First-principles data

When BaPd3In5 (Cmcm) is calculated with r2SCAN, the reflectance (λ = 450 nm) is 48 %, the reflectance (λ = 550 nm) is 53 %, the reflectance (λ = 633 nm) is 64 % and the reflectance (λ = 650 nm) is 65 %.